At the PBE0-D3(BJ)//ωB97X-D3(BJ) level, the gas-phase dissociative ionization e⁻ + Hacnac → CH3NHC(CH)CH3⁺ (rearranged) + CH3CO + 2 e⁻ (parent molecule: 4-methylamino-3-penten-2-one) shows a thermochemical threshold energy at 0 K of 9.24 eV.